DFT (r2SCAN) gives Ni at the Pt position in hexagonal LuPtAs (P6_3/mmc) (1 in 12) a lattice constant a of 4.213 Å, a unit cell dimension c of 14.94 Å, an average distance from the impurity site to the 3 nearest atoms of 2.325 Å and a ΔV/V (per-atom volumes) of -0.905 %.
DFT (r2SCAN) predicts that Te at the In position in tetragonal indium digermanate (I4_1/amd) (1 in 8) has a lattice constant a of 6.955 Å, a unit cell dimension c of 9.847 Å, an average distance from the impurity site to the 2 nearest atoms of 2.080 Å and a ΔV/V (per-atom volumes) of 2.648 %.
hybrid DFT (HSE06) gives tetragonal Zr2N2O (I4/mmm) a lattice constant a of 3.999 Å, a unit cell dimension c of 11.03 Å, a mass per unit volume of 4.264 g cm⁻³, an avg. NN distance rNN of 2.036 Å and a mean nearest-neighbour (NN) distance of zirconium for a coordination number of 5 of 2.114 Å.
DFT (r2SCAN) gives Zr at the Sc position in tetragonal Sc2MoGa5 (I4mm) (1 in 8) a lattice constant a of 6.183 Å, a unit cell dimension c of 6.957 Å, an average distance from the impurity site to the 14 nearest atoms of 3.007 Å and a ΔV/V (per-atom volumes) of 0.098 %.
DFT (PBEsol) predicts that Sn at the Si position (next to 4 Ni and 6 V) in trigonal VNiSi (P3m1) (1 in 12) has a lattice constant a of 3.812 Å, a unit cell dimension c of 9.712 Å, an average distance from the impurity site to the 10 nearest atoms of 2.664 Å and a ΔV/V (per-atom volumes) of 1.867 %.
DFT (r2SCAN) gives NiAu4Ag (P4/mmm) a lattice constant a of 2.906 Å, a unit cell dimension c of 11.57 Å, a mass per unit volume of 16.23 g cm⁻³, an avg. NN distance rNN of 2.768 Å and a shortest nearest-neighbor distance of 2.633 Å.
DFT (r2SCAN) predicts that tetragonal Cs2SbOF5 (I4mm) has a lattice constant a of 6.331 Å and a unit cell dimension c of 9.800 Å.
DFT (r2SCAN) gives Sr3Ir4Sn4 (I-42m) a lattice constant a of 8.113 Å and a unit cell dimension c of 8.113 Å.